First-principles data

| formula | system | functional | mean Ba–O(hydroxo) distance [Å] | Ba–water bond distance (avg.) [Å] | number of H-bonds donated to outer-shell waters | total number of HBs accepted from the outer solvating waters |
|---|---|---|---|---|---|---|
| aqueous [Ba(OH)2(H2O)6] | square antiprismatic, singlet | B3LYP-D4/C-PCM with 12 explicit outer waters | 2.700 | 2.934 | 9 | 5 |